{"compound": "α-Al2O3", "space_group": "R-3c", "system": "S on O's site", "method": "DD-RSH-CAM", "remark": "the host's gap may be too wide", "transition level ε(2+/4+) measured from the VBM [eV]": 2.60, "transition level ε(2+/4+) measured down from the CBM [eV]": 7.38, "transition level ε(0/2+) measured from the VBM [eV]": 3.08, "transition level ε(0/2+) measured down from the CBM [eV]": 6.90}
{"compound": "elementary step Co(CH2CHCH2)(CO)* → Co(CO)* + CH2CHCH2* on CoSi2(110) with mixed Co/Si termination", "method": "rev-vdW-DF2", "remark": "this method puts whole depositions too far uphill", "reaction energy relative to isolated adsorbed species, without coadsorbate interactions [eV]": -1.29}